First-principles data

formula & space group & theory & result \\
\hline
BiLa$_{6}$P$_{2}$S$_{3}$ & C2/m & r2SCAN+rVV10 & worst-axis ρ$_{0λ}$ 35.1 ×10⁻¹⁶ Ω m² \\
Sr-Pt-Ga compound Sr$_{8}$PtGa$_{2}$ & C2/m & r2SCAN+rVV10 & worst-axis ρ$_{0λ}$ 66.2 ×10⁻¹⁶ Ω m²; spin polarisation of the current -16 % \\